Computed values

compound  system  method  average in-plane Young's modulus of the sheet [N/m]
tungsten(IV) oxide (WO2)  two-dimensional crystal  DFT (PBEsol)  246.3